Computed values

Crystal  Symmetry  System  Theory  Theoretical minimum direct energy gap [eV]
NaLiSeO$_4$  #82  -  TASK  6.571
LaN  #217  -  GGA-PBEsol  0.977
Cs$_2$Al$_2$As$_2$S  #12  at 6 GPa  WC  1.601
AuCdAlS$_3$  #8  -  DD-r²SCANH  1.827